| compound | symmetry | theory | transverse wave speed cT in a polycrystalline solid [km/s] | θD from elastic constants [K] |
|---|---|---|---|---|
| ordered Mo1.5W0.5O3 | R3, no. 146 | HSE06 | 4.545 | 690.5 |
| La3YC8 | Immm, no. 71 | MACE-MPA-0 (machine-learned potential) | 2.791 | 366.5 |
| InBiS3 | Pnma, no. 62 | PBEsol | 1.690 | 196.4 |
| ScGaAl2N4 | Cmmm, no. 65 | PBEsol | 5.612 | 878.2 |